Calculated properties

Ga$_{3}$AlPBiAs$_{2}$ (space group Pm) was studied in BEEF-vdW, where its enthalpy of formation equals -0.25 eV/atom.

Within hybrid DFT (HSE06), Zr$_{6}$AgIn (space group Pm$\bar{3}$) is found to have a Poisson's ratio ν$_{H}$ in the Hill approximation of 0.260, a longitudinal acoustic velocity (polycrystalline average) of 4.907 km/s, a S-wave velocity of the polycrystalline material of 2.796 km/s and a Debye temperature from elastic constants of 331.0 K.

CaBiN (space group Pmmn) was studied in mTASK (remark: doubtful), where its electronic DOS in a window of about ±0.2 eV centered on the Fermi energy equals 0.101 states/eV per atom.

Within DFT (PBEsol), MoNiAs (space group P$\bar{6}$2m) (remark: doubtful: the average over energy may be far from the value at the Fermi level itself, and can even change the other way) is found to have an electronic DOS in a window of about ±0.2 eV centered on the Fermi energy of 0.802 states/eV per atom.

Within DFT (r2SCAN), Ca$_{2}$ThTe$_{4}$ (space group Cmmm) is found to have an a-axis lattice constant of 9.001 Å, a lattice parameter b of 12.80 Å, a length of lattice vector c of 4.532 Å, a mass density of 5.233 g/cm3, a mean nearest-neighbor separation of 3.163 Å and a mean separation ⟨d⟩ between tellurium and its 4 closest neighbors of 3.179 Å.

beta-Sn$_{3}$N$_{4}$ (space group P6$_{3}$/m) was studied in PET-MAD-S 1.6 (machine-learned potential), where its enthalpy of formation equals 0.20 eV/atom.

Within MACE-MPA-0 (machine-learned potential), MgIrAgAl (space group F$\bar{4}$3m) is found to have an average volume per atom of 15.5 A^3/atom.

Within hybrid DFT (HSE06), ordered Cd$_{0.75}$Hg$_{0.25}$S (space group R3m) is found to have a theoretical smallest valence-to-conduction band gap at the same k-point of 1.458 eV.

BaY (space group Pmmn) was studied in PET-OMAD-S (machine-learned potential), where its enthalpy of formation equals 0.20 eV/atom.

Within r²SCAN+D4+SOC, Rb3InP2 (space group Ibam) (on the lattice of K3InP2) is found to have a theoretical band gap of 1.31 eV.

Within DFT (r2SCAN), Ga$_{5}$N$_{4}$P (space group Imm2) is found to have an average volume per atom of 12.8 A^3/atom.

Sr$_{4}$Sb$_{2}$O (space group I4mm) ((001)-plane biaxial strain: +1.2%) was studied in DFT (r2SCAN) (remark: without LO-TO splitting), where its maximum zone-center phonon frequency (no LO-TO splitting) equals 280 cm^-1.

Within DFT (r2SCAN), AuCu4InSn2 (space group Pmm2) is found to have a mass density of 9.235 g/cm3, a mean nearest-neighbor separation of 2.576 Å, an a-axis lattice constant of 4.167 Å, a lattice parameter b of 4.993 Å, a length of lattice vector c of 6.944 Å and a mean separation ⟨d⟩ between tin and its 6 closest neighbors of 2.673 Å.

Within DFT (PBEsol), Sr$_{4}$AsBiO (space group I4mm) is found to have an electron effective mass of 0.22 m₀.

RbCs4F5 (space group C2/m) was studied in r²SCAN+rVV10, where its enthalpy of formation equals -2.92 eV/atom.

CTe2 (space group R-3c) was studied in HSE06+D3(BJ), where its average volume per atom equals 31.0 A^3/atom.

GaVO$_{4}$ (space group Cmcm) was studied in N12, where its enthalpy of formation equals -2.09 eV/atom.

MgIrGa (space group I4mm) was studied in BLYP, where its electronic DOS in a window of about ±0.2 eV centered on the Fermi energy equals 0.465 states/eV per atom and its ⟨v$_{F}$⟩ equals 3.509 10⁵ m/s.

RuCu3 (space group Pm-3m) was studied in DFT (PBEsol), where its average volume per atom equals 12.0 A^3/atom.

Within DFT (LDA), Sr$_{2}$H$_{4}$SeS$_{3}$ (space group Cm) (-1% uniaxial deformation along [001]) is found to have a theoretical smallest valence-to-conduction band gap at the same k-point of 2.976 eV.

Within DFT (PBEsol), PbHgSSe (space group P3m1) is found to have an incompressibility of 49 GPa.

Within DFT (r2SCAN), AgGa$_{3}$As$_{2}$Se$_{2}$ (space group P$\bar{4}$m2) ((110)-plane biaxial strain: +2.4%) is found to have an average volume per atom of 24.4 A^3/atom.

Within DFT (r2SCAN), Hg3SSe2 (space group Cc) is found to have an average volume per atom of 28.3 A^3/atom.

Within DFT (PBEsol), V$_{4}$CoAg (space group P4/mmm) (in the Ti$_{4}$CoAg lattice) is found to have a min. optical phonon freq. at Γ (imag. as negative) of -122.3 cm^-1.